DFT results

At the DFT-r2SCAN level, O migration by the interstitial mechanism in zinc-blende CdTe (space group F-43m) (path: the lowest for long-range travel, charge 0) (remark: a rival form or path lies close; not checked against measurements) shows a migration volume (positive if pressure raises the barrier) of -3.6 Å³, a slope of the migration barrier with tensile biaxial strain in the (001) plane (minimum over orientations) of -12 meV/%, a slope of the migration barrier with tensile biaxial strain in the (001) plane (maximum over orientations) of 41 meV/%, a slope of the migration barrier with tensile strain under uniaxial stress along [110] (minimum over orientations) of -6 meV/% and a slope of the migration barrier with tensile strain under uniaxial stress along [110] (maximum over orientations) of 28 meV/%. According to DFT-r2SCAN, migration of the Ge interstitial in cubic zinc sulfide (path: the lowest for long-range travel, charge 0) (remark: a rival form or path lies close; not checked against measurements) has a migration volume (positive if pressure raises the barrier) of -4.2 Å³, a slope of the migration barrier with tensile biaxial strain in the (001) plane (minimum over orientations) of 6 meV/%, a slope of the migration barrier with tensile biaxial strain in the (001) plane (maximum over orientations) of 38 meV/%, a slope of the migration barrier with tensile strain under uniaxial stress along [110] (minimum over orientations) of -33 meV/% and a slope of the migration barrier with tensile strain under uniaxial stress along [110] (maximum over orientations) of 72 meV/%. According to DFT-r2SCAN, Si migration by the interstitial mechanism in zinc-blende GaAs (space group F-43m) (path: the lowest for long-range travel, charge 0) (remark: a rival form or path lies close; this method missed its lab check) has a migration volume (positive if pressure raises the barrier) of -2.5 Å³, a slope of the migration barrier with tensile biaxial strain in the (001) plane (minimum over orientations) of -13 meV/%, a slope of the migration barrier with tensile biaxial strain in the (001) plane (maximum over orientations) of 64 meV/%, a slope of the migration barrier with tensile strain under uniaxial stress along [110] (minimum over orientations) of -9 meV/% and a slope of the migration barrier with tensile strain under uniaxial stress along [110] (maximum over orientations) of 35 meV/%. At the DFT-r2SCAN level, migration of the vanadium interstitial in rhombohedral lanthanum aluminate (path: the lowest for long-range travel along one line, charge +2) (remark: rough, as the host's stress is far from linear; a rival form or path lies close; not checked against measurements) shows a migration volume (positive if pressure raises the barrier) of 2.2 Å³.